First-principles data

Within r2SCAN + spin-orbit coupling, n-type conduction in tetragonal Sr3GeO5 in P4/ncc, No. 130 is found to have a highest power factor over relaxation time (300 K) of 2.6 ×10¹⁰ W/(m K² s), a highest power factor over relaxation time (600 K) of 7.3 ×10¹⁰ W/(m K² s) and a highest power factor over relaxation time (900 K) of 13 ×10¹⁰ W/(m K² s). Within r2SCAN + spin-orbit coupling, positive charge carriers (holes) in monoclinic CaMgGe2O6 in C2/c, No. 15 is found to have a highest power factor over relaxation time (300 K) of 14 ×10¹⁰ W/(m K² s), a highest power factor over relaxation time (600 K) of 22 ×10¹⁰ W/(m K² s) and a highest power factor over relaxation time (900 K) of 23 ×10¹⁰ W/(m K² s).